r2SCAN gives TiAl3 (R-3m) an electronic density of states near the Fermi level (within about 0.4 eV) of 0.499 states/eV per atom.

r2SCAN predicts that a neutral oxygen vacancy defect (Vac_O) (site 6 of 7) in BaCrP2O7 (P-1) (44-atom simulation cell, with respect to the elemental phases) has a ΔEf of 4.83 eV.

PBEsol predicts that a (10-10) slab of C14 Laves phase GdOs2 (13.7 Å thick layer) has an E_surf of 2.24 J/m^2.

PBEsol predicts that P substituting for C in Mg2Rh6C (Fm-3m) (1 in 4) has an electronic density of states near the Fermi level (within about 0.4 eV) of 0.789 states/eV per atom.

r2SCAN gives Ni4Al (Imma) a V/N of 11.0 A^3/atom.

LDA predicts that a (100) slab of NpRu2Si2 (I4/mmm) (8.2 Å thick layer) has a magnetic moment per atom of 0.72 Bohr magnetons per atom.

vdW-DF3-opt1 predicts that the (001) surface of BiF2Cl (Cmcm) (10.8 Å film) has an E_vac − E_CBM of 4.85 eV.

r2SCAN gives SrCaGe (P4/nmm) a Debye characteristic temperature from elastic data of 256.1 K.

HSE06 predicts that a (010) slab of Rb2AgNbS4 (Fddd) (13.5 Å thick layer) has a mean nearest-neighbour distance of 2.580 Å, a z_max − z_min of the slab's atomic positions of 12.51 Å and a minimum nearest-neighbour distance of 2.264 Å.

PBEsol+SOC predicts that MnAl4 (I4/m) has an electronic density of states near the Fermi level (within about 0.2 eV) of 0.516 states/eV per atom, a largest local spin magnetic moment μ_spin of 1.438 Bohr magnetons and a magnitude of the largest atomic orbital magnetic moment of 0.017 Bohr magnetons.

r2SCAN gives a (111) film of NbW (about 7 Å thick) an electronic density of states near the Fermi level (within about 0.2 eV) of 1.006 states/eV per atom.

r2SCAN predicts that a neutral aluminum vacancy defect (Vac_Al) in Sc9HfAl2 (P4/mmm) (24-atom host supercell) has an electronic density of states near the Fermi level (within about 0.4 eV) of 1.427 states/eV per atom.

r²SCAN+rVV10 predicts that Hf6MnZn5 (Immm) has an electronic density of states near the Fermi level (within about 0.4 eV) of 0.421 states/eV per atom.

PET-OMAD-S (machine-learned potential) gives a (010) slab of La6BiSe5 (C2/m) (6.5 Å thick layer) an E_surf of 0.76 J/m^2.

r2SCAN gives Sc3Mn2IrSn2Ge (Pm) a formation energy of -0.67 eV per atom.

r2SCAN gives a (11-20) slab of CoNi2InSb (P-6m2) (8.2 Å thick layer) an electronic density of states near the Fermi level (within about 0.2 eV) of 0.632 states/eV per atom, a DOS spin polarization near EF of -17.97 % and a largest local spin magnetic moment μ_spin of 1.595 Bohr magnetons.